Calculated properties

diamond cubic Si (Fd-3m, cubic), sulfur substitutional next to nitrogen at an interstitial site (S_Si–N_i), μ_tot(q = +1) = 0 μB, μ_tot(q = 0) = 1 μB | HISS (remark: depends on the cell's size) | mass-weighted structural difference ΔQ = (Σ m_i ΔR_i²)^½ between charge states +1 and 0 0.52 amu^½ Å | peak atomic displacement for the +1/0 charge-state pair 0.03 Å
indium gallium oxide (amorphous, 3 In per 1 Ga), metal with a share of the trapped electrons at an O vacancy holding one H (charge -1; with two electrons trapped on metals) | HSE06 ΔSCF on r2SCAN geometries (remark: not checked against measurements; a learned potential made the glass; most sites may ionize in a larger cell; some sites include a lasting rearrangement of the glass; most sites are probably less stable than at charge +1) | In 3d XPS BE shift variability between sites where the probed atom is In (1 SD, n = 11) 0.33 eV
Zr3Cu4Si4 (Immm, orthorhombic), relaxed using the r2SCAN functional, a the shortest axis and c the longest | LAK | Sharvin conductance per unit area through the (111) plane 0.392 ×10¹⁵ S/m²
Ru(10-10) with one Ru atom 3.0 Å below the surface replaced by Al | RPBE on rescaled rev-vdW-DF2 geometries (remark: the same calculation in rev-vdW-DF2 missed its lab check on pure metals) | formation energy of substitutional Al on the Ru site (referenced to the elemental solids) -0.64 eV | solute segregation energy (zero at the corresponding site 4.6 Å deep, negative where this site is more stable) 0.02 eV
gas-phase dissociation AlMe2(OtBu)⁻ → AlMe(OtBu) + CH3⁻ | ωB97M-V//ωB97X-D3(BJ) (remark: not checked against measurements; the ion is at best metastable) | D(0 K) 3.36 eV
clean monoclinic HfO2(001), ordered monolayer of the sulfonic acid C12H26O3S (R-SO3H → RSO3* + H*, R = dodecyl, H* on a surface anion), 3.79 molecules/nm², 1 per cell | BEEF-vdW on rev-vdW-DF2 geometries (remark: not checked against measurements) | monolayer formation energy per molecule from the uncoated substrate and the vapor (negative values favorable) -2.94 eV
gaseous Bi(NH2)⁺, doublet, cation of: amidobismuth | ωB97X-D3(BJ) | stockholder (Hirshfeld) charge on Bi 0.91 e | Hirshfeld charge of the amido ligand 0.09 e | Hirshfeld spin density on Bi 0.98 | Hirshfeld spin population of the amido group 0.02
3C-SiC, scandium atom occupying a carbon lattice site (ScC), charge state +1, off-site Sc (interstitial–vacancy-like), free-carrier scattering neglected, defect concentration 1×10²⁰ cm⁻³ | r2SCAN + T-matrix and Boltzmann transport (remark: this method missed its lab check on dopants that give free carriers) | ⟨τ_ph-def⁻¹⟩ at 2 THz (mass difference only) 0.097 ns⁻¹ | ⟨τ_ph-def⁻¹⟩ at 3 THz (mass difference only) 0.57 ns⁻¹ | ⟨τ_ph-def⁻¹⟩ at 4 THz (mass difference only) 2.3 ns⁻¹ | ⟨τ_ph-def⁻¹⟩ at 6 THz (mass difference only) 23 ns⁻¹ | ⟨τ_ph-def⁻¹⟩ at 8 THz (mass difference only) 90 ns⁻¹ | ⟨τ_ph-def⁻¹⟩ at 12 THz (mass difference only) 34 ns⁻¹
clean W(100), one impact of a neutral 15 eV He atom, incident along the normal, on a line that passes 0.70 Å from W at the top and 1.57 Å from W 1.5 Å below the top, slab at 0 K | r2SCAN molecular dynamics (remark: one trajectory, not a mean) | d_max(He) below the top atom of the target (negative above it) -0.77 Å | closest-approach distance r_min of the projectile to any tungsten atom 1.18 Å | max. recoil KE of any W slab atom 0.57 eV
aqueous [Zn(H2PO2)(H2O)5]⁺ ion, octahedral, singlet, ligand bound by 1 O; ligand, in any protonation state: hypophosphite | B3LYP-D4/C-PCM with no outer waters | maximum harmonic vibrational wavenumber 3830 cm⁻¹
amorphous TiO2 network, one Ne atom, most favorable site in one cell, center to nearest glass atom 2.27 Å before insertion, shortest contact after insertion 2.43 Å for Ne–O, no thermal motion | r2SCAN+rVV10 (remark: a learned potential made the glass) | net charge on the Ne atom by Bader partitioning -0.04 e | max. glass-atom displacement 0.18 Å | E_strain (glass) 0.07 eV
amorphous 4:2:3 indium-gallium-zinc oxide, O atom (bonded to 1 In, 1 Ga and 1 Zn at 1.84 to 2.09 Å), undefected host, quenched structure no. 1 | r2SCAN with semicore states (remark: such values missed their lab check; a learned potential made the glass) | ¹⁷O QCC (C_Q) 4.24 MHz
zinc-blende-structured Al0.67Sc0.33N with 2.08 compensating cation vacancies per 100 cation sites and 2.08 compensating N vacancies per 100 N sites, no applied stress, one SQS realization with cell contents Al31Sc16N47 | r2SCAN+rVV10 | cell volume divided by the number of cation sites 23.36 Å3
amorphous 1:2:1 indium-gallium-zinc oxide, In atom (neighbours O at 2.14, 2.27, 2.28, 2.33 and 2.33 Å; H at 1.79 and 2.40 Å; nearest metal Ga at 3.05 Å; 1.79 Å from the defect) at an O vacancy holding two H (charge 0; as two H on metals; the missing O was bonded to 1 In, 2 Ga and 1 Zn; nearest metals Zn at 1.9 Å, Ga at 2.0 Å, In at 2.2 Å, Ga at 3.0 Å and Ga at 3.2 Å) | HSE06 on r2SCAN geometries (remark: such values missed their lab check, which had only other elements; a learned potential made the glass; includes a lasting rearrangement of the glass) | ¹¹⁵In quadrupolar coupling constant C_Q -382 MHz | asymmetry parameter η of the electric field gradient tensor 0.60
gaseous SiH2(NSi2H6), name: (disilylamido)dihydridosilicon | binary-encounter-Bethe (BEB) theory on Hartree-Fock orbitals with an ωB97M-V threshold (remark: not checked against measurements) | electron-impact total ionization cross section (TICS) at 50 eV 13.4 Å² | electron-impact total ionization cross section (TICS) at 70 eV 13.7 Å² | electron-impact total ionization cross section (TICS) at 100 eV 12.9 Å² | electron-impact total ionization cross section (TICS) at 200 eV 9.74 Å² | electron-impact total ionization cross section (TICS) at 500 eV 5.48 Å² | electron-impact total ionization cross section (TICS) at 1000 eV 3.26 Å²
Ta (Im-3m, cubic), Rh on Ta's site at the top of the slip by 1/2[1-11] on (110) | r²SCAN (remark: not checked against measurements) | ΔE_seg (site adjacent to the fault plane, nearest position, negative = segregation favored) 0.170 eV | E_seg at the most stable site near the fault, negative for binding 0.023 eV | Δγ per 1% of sites (dilute random solution estimate) 13.8 mJ/m²
fluorinated silica glass (SiOF) at 7 at.% F (simulated as Si36F8O68), one N2 molecule, bottleneck geometry for a single cell: centre to nearest atom of the empty glass 2.49 Å, shortest guest–glass separation N···F 2.69 Å | r2SCAN+rVV10 (remark: the glass is a bond-switching model) | length of the jump through the saddle point 3.8 Å | net displacement of the most displaced host atom in the barrier-crossing event 0.7 Å | diffusion barrier of that individual hop from its less stable site, with coarser settings 0.10 eV | energy barrier for that single jump from its lower-energy side at coarser settings 0.23 eV
the reaction cyclo[C(C)CCHCHCH]* → cyclo[CCCHCHCH]* + C* on Al/Ni-terminated NiAl(110) | optB88-vdW//rev-vdW-DF2 (remark: not checked against measurements) | energy change of the surface reaction, each species adsorbed on its own 0.14 eV
clean (001) face of TiSi2 in the C54 structure, C atom (bonded to 3 H and Si; one of 3 alike) of intact adsorbed SiHMe3, adsorbate coverage of 0.64 per nm² | r2SCAN ΔSCF on r2SCAN+rVV10 geometries (remark: not checked against measurements; the thin slab distorts; the surface is metastable, as it has a lower form; at best metastable, as a reacted form is lower) | initial-state part of the C 1s shift (relative to C bonded to 3 H and Si in gaseous SiHMe3, after adding the adsorbate-free surface's work function) 0.62 eV
gaseous CHF=CH, name: 2-fluorovinyl radical | ωB97M-V without VV10//ωB97X-D3(BJ) | total dipole moment 0.98 D
methylated a-SiO2 (SiOCH model) with 2.8 Si-CH3 and 1.4 OH per nm², NH3 adsorbed on a full inhibitor layer of (dimethylamino)trimethylsilane (bound by SiMe3(NMe2) + H* → SiC3H9* + C2H7N; 0.7 per nm²), 1.45 nm² supercell | ωB97M-V//r2SCAN+rVV10 (remark: r2SCAN+rVV10 missed its lab check on layers' densities and losses; one patch of a glass that a learned potential made; the slab may have a lower form) | non-dissociative adsorption energy (negative if bound) -0.36 eV
loss of PH3⁺ from gaseous Ru(CO)3(PH3)⁺ to leave neutral Ru(CO)3 | ωB97M-V//ωB97X-D3(BJ) (remark: not checked against measurements) | D(0 K) 4.69 eV
gas-phase reaction e + RuF(CO)2 → CO⁺ + RuF(CO) + 2e | B2GP-PLYP-D3(BJ)//ωB97X-D3(BJ) (remark: not checked against measurements) | 0 K thermochemical threshold energy 16.48 eV
3C-SiC (space group F-43m) doped with 1.5×10²¹ cm⁻³ Ga occupying 3.12% of the C sites, without spin-orbit coupling, periodic arrangement of neutral dopant atoms, undoped bulk r2SCAN cell dimensions | LAK on r2SCAN geometries (remark: not checked against measurements; one dopant per cell can't show mixed charge states) | number of free charge carriers in the host bands per impurity atom 0.00